First-principles data

Calculations on splitting of CH$_{3}$NH$_{2}$* into CH$_{3}$* + NH$_{2}$* on the mixed silicon/titanium-terminated Ti$_{5}$Si$_{3}$(0001) surface with rev-vdW-DF2 (remark: this method missed its lab check; the program warned about an electronic state) yield an energy barrier for the surface reaction from the adsorbed initial state of 1.19 eV and an energy of the activated complex relative to the reactant in the gas phase of -0.23 eV.

Calculations on the reaction BF2* → BF* + F* on Pt(111) with RPBE//rev-vdW-DF2 yield an energy barrier for the surface reaction from the adsorbed initial state of 1.47 eV.

With rev-vdW-DF2, we obtain for the splitting of surface-bound Ni(CH$_{2}$CHCH$_{2}$)$_{2}$ into surface-bound Ni(CH$_{2}$CHCH$_{2}$)(CH$_{2}$CHCH) and H on the Ni/Si-terminated (111) face of NiSi already carrying 5.2 adsorbed iodine atoms per square nanometer (supercell area of 1.16 nm²) (remark: this method missed its lab check on clean surfaces' barriers; the layer rearranges into a higher form than its reference, and a lower one may exist) an energy barrier for the surface reaction from the adsorbed initial state of 1.04 eV, an energy of the activated complex relative to the reactant in the gas phase of 0.05 eV and a ΔE$_{TS}$ relative to the clean surface (gas-phase reference for both) of 2.04 eV.

With rev-vdW-DF2, we obtain for the reaction NiCp(NO)* → Ni(cyclo[CCHCHCHCH])(NO)* + H* on Al/Ni-terminated NiAl(110) precovered with 10.7 H per nm² (supercell area of 0.94 nm²) (remark: this method missed its lab check on clean surfaces' barriers; the layer rearranges into a higher form than its reference, and a lower one may exist; the barrier may be too high, as the path starts above the reactants' lowest state) an energy barrier for the surface reaction from the adsorbed initial state of 2.18 eV.

With optB88-vdW//rev-vdW-DF2, we obtain for CO$_{2}$* decomposition into CO* and O* on iridium (211) precovered with 7.3 CO nm⁻² (supercell area of 1.09 nm²) (remark: the same calculation in rev-vdW-DF2 missed its lab check on clean surfaces' barriers; the layer rearranges into a lower form than its reference; the layer has a lower arrangement that the search missed; the barrier may be too high, as the path starts above the reactants' lowest state; counts from the reactant's rearranged layer) an energy barrier for the surface reaction from the adsorbed initial state of 0.85 eV.

Calculations on the reaction TiO(CH3CH(CH3)O)3* → Ti(CH3CH(CH3)O)3* + O* on N/Ti-terminated TiN(100) with rev-vdW-DF2 (remark: this method missed its lab check) yield an energy barrier for the surface reaction from the adsorbed initial state of 2.48 eV.

With RPBE//rev-vdW-DF2, we obtain for the splitting of SiClN(CH$_{3}$)$_{2}$* into N(CH$_{3}$)$_{2}$* and SiCl* on the Mo$_{5}$Si$_{3}$(110) surface with silicon as the outermost layer an energy barrier for the surface reaction from the adsorbed initial state of 0.99 eV.

Calculations on the reaction Ru(CH2CHCH2)2(cod)* → Ru(CH2CHCH2)2* + cod* on Ru(0001) precovered with 1.9 CH2CHCH2 per nm² (1.59 nm² cell, cod: 1,5-cyclooctadiene) with r2SCAN+rVV10//rev-vdW-DF2 (remark: the same calculation in rev-vdW-DF2 missed its lab check on clean surfaces' barriers; DFT didn't follow the whole path; the saddle is mainly another motion than the bond's breaking) yield an energy barrier for the surface reaction from the adsorbed initial state of 1.83 eV and an energy of the activated complex relative to the reactant in the gas phase of 0.22 eV.

Calculations on the reaction AlH3(N(CH3)3)* → AlH3* + N(CH3)3* on Al-terminated Al3Ta(110) precovered with 15.1 F per nm² (1.4 nm² cell) with r2SCAN+rVV10//rev-vdW-DF2 (remark: the same calculation in rev-vdW-DF2 missed its lab check on clean surfaces' barriers; the surface itself rearranges; the layer rearranges into a lower form than its reference; an adsorbed state may be short-lived; the layer has a lower arrangement that the search missed; counts from the reactant's rearranged layer; the top may be too high, as its layer is in a higher form than the reactant's; the search may have missed a lower arrangement of the layer; may include a further rebuilding of the surface; only an estimate, as no saddle converged) yield an energy barrier for the surface reaction from the adsorbed initial state of 0.76 eV.

With RPBE//rev-vdW-DF2, we obtain for the reaction AlI* → Al* + I* on Al/Co-terminated CoAl(110) precovered with 6.6 O per nm² (0.91 nm² cell) an energy barrier for the surface reaction from the adsorbed initial state of 0.98 eV and a transition-state energy relative to the separately adsorbed products of 0.31 eV.

Calculations on Cl elimination from adsorbed Si$_{2}$Cl$_{6}$ to adsorbed SiCl$_{2}$SiCl$_{3}$ on Si-terminated IrSi(011) (lattice axes b < a < c) carrying 5.1 F/nm² (supercell area of 1.57 nm²) with optB88-vdW//rev-vdW-DF2 (remark: the same calculation in rev-vdW-DF2 missed its lab check on clean surfaces' barriers; the saddle has no imaginary mode on a rigid slab) yield an energy barrier for the surface reaction from the adsorbed initial state of 1.48 eV and an energy of the activated complex relative to the reactant in the gas phase of 0.72 eV.

With r2SCAN+rVV10//rev-vdW-DF2, we obtain for the surface reaction Al(N(CH$_{3}$)$_{2}$)(ads) → Al(ads) + N(CH$_{3}$)$_{2}$(ads) on Ni$_{2}$Al$_{3}$(10$\bar{1}$1) with Al termination (remark: the same calculation in rev-vdW-DF2 missed its lab check) an energy barrier for the surface reaction from the adsorbed initial state of 0.92 eV.

With r2SCAN+rVV10//rev-vdW-DF2, we obtain for the reaction Hf(CH3O)(MeCp)(CH3)* → Hf(MeCp)(CH3)* + CH3O* on Hf/N-terminated HfN(100) (remark: the same calculation in rev-vdW-DF2 missed its lab check) an energy barrier for the surface reaction from the adsorbed initial state of 1.16 eV.

Calculations on the reaction cyclo[C(CH2CH3)(SiH2)CHCHCHCH]* → (EtCp)* + SiH2* on Co/Si-terminated CoSi2(110) with r2SCAN+rVV10//rev-vdW-DF2 (remark: the same calculation in rev-vdW-DF2 missed its lab check) yield an energy barrier for the surface reaction from the adsorbed initial state of 0.83 eV.

With optB88-vdW//rev-vdW-DF2, we obtain for the dissociation of Al(Me-amd)Cl* into AlCl* and Me-amd* on Al/Ru-terminated RuAl(110) (Me-amd: N,N'-dimethylacetamidinate) (remark: the same calculation in rev-vdW-DF2 missed its lab check) an energy barrier for the surface reaction from the adsorbed initial state of 0.20 eV.

With r2SCAN+rVV10//rev-vdW-DF2, we obtain for CH$_{3}$CH$_{2}$I* → CH$_{3}$CHI* + H* on Rh(111) at a MeCp precoverage of 1.9 nm⁻² (supercell area of 1.57 nm²) (remark: the same calculation in rev-vdW-DF2 missed its lab check on clean surfaces' barriers; only an estimate, as no saddle converged; the slab's lower magnetic state isn't used; further bonds break past the saddle; the top lies below the separated reactants or products) an energy barrier for the surface reaction from the adsorbed initial state of 0.29 eV.

With optB88-vdW//rev-vdW-DF2, we obtain for the reaction SiH$_{2}$I$_{2}$* → SiH$_{2}$I* + I* on Si-terminated tetragonal MoSi$_{2}$(112) precovered with 9.7 CO per nm² (supercell area of 1.24 nm²) (remark: the same calculation in rev-vdW-DF2 missed its lab check on clean surfaces' barriers; the surface itself rearranges; the layer rearranges into a lower form than its reference; an adsorbed state may be short-lived; the layer has a lower arrangement that the search missed; the barrier may be too high, as the path starts above the reactants' lowest state; counts from the reactant's rearranged layer; the top may be too high, as its layer is in a higher form than the reactant's; may include a further rebuilding of the surface) an energy barrier for the surface reaction from the adsorbed initial state of 2.07 eV.

With RPBE//rev-vdW-DF2, we obtain for the SiH$_{3}$N(CH$_{3}$)$_{2}$* → SiH$_{2}$N(CH$_{3}$)$_{2}$* + H* reaction on tmm-precovered (2.1 tmm/nm²) RuSi(110) of CsCl type with Ru/Si termination (0.97 nm² cell, tmm: trimethylenemethane) (remark: an adsorbed state may be short-lived; it may split as it lands) an energy barrier for the surface reaction from the adsorbed initial state of 0.38 eV.

Calculations on the reaction AlH3(N(CH3)3)* → AlH3* + N(CH3)3* on Al-terminated γ-TiAl(110) precovered with 17.5 Al per nm² (1.37 nm² cell) with optB88-vdW//rev-vdW-DF2 (remark: the same calculation in rev-vdW-DF2 missed its lab check on clean surfaces' barriers) yield an energy barrier for the surface reaction from the adsorbed initial state of 0.90 eV, an energy of the activated complex relative to the reactant in the gas phase of -0.39 eV and a ΔE$_{TS}$ relative to the clean surface (gas-phase reference for both) of 0.46 eV.

With RPBE//rev-vdW-DF2, we obtain for the elementary step HCOOH* → COOH* + H* on C$_{6}$H$_{6}$-covered Mo(321) with 1.2 preadsorbed C$_{6}$H$_{6}$ per nm² (supercell area of 1.67 nm²) an energy barrier for the surface reaction from the adsorbed initial state of 0.44 eV and a transition-state energy relative to the separately adsorbed products of 0.90 eV.

Calculations on AlCl₃I(ads) → AlCl₃(ads) + I(ads) on Al/Cu-terminated θ-CuAl₂(101) with optB88-vdW//rev-vdW-DF2 (remark: the same calculation in rev-vdW-DF2 missed its lab check) yield an energy barrier for the surface reaction from the adsorbed initial state of 0.00 eV.

Calculations on the reaction Zr(CH3C(CH2)CH3)CpCl2* → ZrCpCl2* + CH3C(CH2)CH3* on Al-terminated D023-ZrAl3(110) with r2SCAN+rVV10//rev-vdW-DF2 (remark: the same calculation in rev-vdW-DF2 missed its lab check; a bond is so stretched that an adsorbate may be little more than its pieces) yield an energy barrier for the surface reaction from the adsorbed initial state of 0.37 eV.

Calculations on SiH$_{2}$I$_{2}$* → SiH$_{2}$I* + I* on O-precovered, Si-terminated Mo$_{3}$Si(110) (17.0 O/nm²) (supercell area of 1.35 nm²) with r2SCAN+rVV10//rev-vdW-DF2 (remark: the same calculation in rev-vdW-DF2 missed its lab check on clean surfaces' barriers; the surface itself rearranges; the layer rearranges into a lower form than its reference; it may split as it lands; the layer has a lower arrangement that the search missed; counts from the reactant's rearranged layer; the top may be too high, as its layer is in a higher form than the reactant's; the search may have missed a lower arrangement of the layer; may include a further rebuilding of the surface; only an estimate, as no saddle converged) yield an energy barrier for the surface reaction from the adsorbed initial state of 1.35 eV.

With RPBE//rev-vdW-DF2, we obtain for the reaction Ni(CH2CHCH2)(Cp)* → Ni(Cp)* + CH2CHCH2* on Ni-terminated δ-Ni2Si(100) (axes b < a < c) precovered with 5.7 CH3 per nm² (supercell area of 1.05 nm²) (remark: the layer rearranges into a higher form than its reference, and a lower one may exist; the reactant is unbound in this method, so this means little) an energy barrier for the surface reaction from the adsorbed initial state of 2.08 eV.

Calculations on bond cleavage in Ta(CH$_{3}$)$_{3}$(NH$_{2}$)Cl$_{2}$* yielding Ta(CH$_{3}$)$_{3}$(NH)Cl$_{2}$* + H* on ε-TaN(10$\bar{1}$1) terminated by N atoms with optB88-vdW//rev-vdW-DF2 (remark: the same calculation in rev-vdW-DF2 missed its lab check; a bond is so stretched that an adsorbate may be little more than its pieces; a pose with a barely broken bond is lower) yield an energy barrier for the surface reaction from the adsorbed initial state of 2.11 eV.

Calculations on the dissociation of adsorbed cyclo[CH(SiCl$_{3}$)CHCHCHCH] into adsorbed Cp and SiCl$_{3}$ on the Si-terminated HfSi(210) surface (lattice parameters b < c < a) with r2SCAN+rVV10//rev-vdW-DF2 (remark: the same calculation in rev-vdW-DF2 missed its lab check) yield an energy barrier for the surface reaction from the adsorbed initial state of 0.68 eV and an energy of the activated complex relative to the reactant in the gas phase of -0.53 eV.

With r2SCAN+rVV10//rev-vdW-DF2, we obtain for the reaction Al(Me-amd)Cl2* → Al(Me-amd)Cl* + Cl* on Al/Cu-terminated η2-CuAl(001) (axes b < c < a) (Me-amd: N,N'-dimethylacetamidinate) (remark: the same calculation in rev-vdW-DF2 missed its lab check) an energy barrier for the surface reaction from the adsorbed initial state of 0.46 eV and an energy of the activated complex relative to the reactant in the gas phase of -1.74 eV.